Simulation summary

Calculations on orthorhombic Sr₂HfTiO₆ (Pmm2, #25) with PBE yield a theoretical density of 6.177 g/cm^3, a mean nearest-neighbor separation of 2.103 angstrom, a unit cell dimension a of 4.055 angstrom, a b lattice parameter of 8.016 angstrom, a cell length c of 4.115 angstrom and a ⟨d⟩ from the Sr site to its 4 NNs of 2.732 angstrom. With PBEsol, we obtain for rhombohedral Mg₅S₃Se₂ (R3m, #160) a theoretical density of 2.607 g/cm^3, a mean nearest-neighbor separation of 2.475 angstrom, a unit cell dimension a of 4.072 angstrom, a cell length c of 49.97 angstrom and a ⟨d⟩ from the Mg site to its 4 NNs of 2.496 angstrom. With PBE, we obtain for orthorhombic In (indium) (Pmmn, #59) (P = 1 GPa) a theoretical density of 7.125 g/cm^3, a mean nearest-neighbor separation of 3.242 angstrom and a min. NN distance for In of 3.242 angstrom. As measured, In (face-centred tetragonal, I4/mmm) at ambient pressure has a density of 7.31 g/cm³ (293 K). Calculations on tetragonal SiSe₂ (silicon diselenide) (P4₂/mnm, #136) with r2SCAN yield a theoretical density of 4.699 g/cm^3, a mean nearest-neighbor separation of 2.384 angstrom, a unit cell dimension a of 6.117 angstrom, a cell length c of 3.514 angstrom and a min. NN distance for Si of 2.384 angstrom. Experiment gives SiSe2 (phase not stated) a density of 3.665 g/cm³.